GGA-PBEsol gives Bi substituting for Sb in zinc-blende InSb in F-43m (1 in 16) a substitution energy E_sub of 0.28 eV. DFT-LDA predicts that Ti_Nb in LiNbTe2 in P63/mmc (1 in every 8 substituted) (remark: doubtful: it includes the strain energy of another functional's geometry) has a substitution energy E_sub of -0.53 eV. MACE-MPA-0 (machine-learned potential) gives Cs_Ba in BaSn2Ge2 in I4/mmm (1 in every 5 substituted) a substitution energy E_sub of 1.07 eV. r²SCAN gives S_B (site 2 of 4) in B3Si in Imma (1 in every 48 substituted) a substitution energy E_sub of 4.59 eV. r²SCAN predicts that In_P in chalcopyrite-type CuPN2 (1 in every 8 substituted) (remark: doubtful) has a substitution energy E_sub of 3.14 eV. rev-vdW-DF2 predicts that Cu_Au in AuAg2 in Fddd (1 in every 8 substituted) (remark: doubtful: it includes the strain energy of another functional's geometry) has a substitution energy E_sub of 0.41 eV. PET-OMat-S (machine-learned potential) gives Al_Ga in orthorhombic LaGaO3 in Pnma (1 in every 8 substituted) a substitution energy E_sub of -3.02 eV. GGA-PBEsol predicts that Li_Ga (site 2 of 3) in Y2PdAu3Ga4 in C222 (1 in every 12 substituted) has a substitution energy E_sub of 0.14 eV. PET-OMat-S (machine-learned potential) gives Ta_Zr in ordered Hf0.5Zr0.5Ir2Zn in P4/mmm (1 in every 4 substituted) a substitution energy E_sub of 0.62 eV. DFT-LDA predicts that In_Al in Ag2TlAlS4 in I-4 (1 in every 4 substituted) (remark: doubtful: it includes the strain energy of another functional's geometry) has a substitution energy E_sub of 1.53 eV. AM05 gives O_F in CaTiF6 in Fm-3m (1 in every 24 substituted) (remark: doubtful: it includes the strain energy of another functional's geometry) a substitution energy E_sub of 4.10 eV. r²SCAN gives Te_P in FePSe in P21/c (1 in every 12 substituted) a substitution energy E_sub of 1.16 eV.